{"formula": "LiBe4P3", "sg": "R-3m", "xc": "r2SCAN", "ΔH_f [eV/atom]": -0.44}
{"formula": "trigonal PtNi3Tl2Se6", "sg": "#164", "xc": "r2SCAN", "ΔH_f [eV/atom]": -0.43}
{"formula": "monoclinic Ni7Li5O12", "sg": "#5", "xc": "r2SCAN+U", "ΔH_f [eV/atom]": -1.45}
{"formula": "rhombohedral PtPd8Ca3", "sg": "#166", "xc": "r2SCAN", "ΔH_f [eV/atom]": -0.61}
{"formula": "cubic WV6Si", "sg": "#200", "xc": "r2SCAN", "ΔH_f [eV/atom]": -0.23}
{"formula": "tetragonal Fe5B2As", "sg": "#140", "xc": "r2SCAN", "ΔH_f [eV/atom]": -0.16}
{"formula": "monoclinic MgSc5As6", "sg": "#12", "xc": "r2SCAN", "ΔH_f [eV/atom]": -1.38}
{"formula": "hexagonal SnNi5Ce", "sg": "#194", "xc": "r2SCAN", "ΔH_f [eV/atom]": -0.34}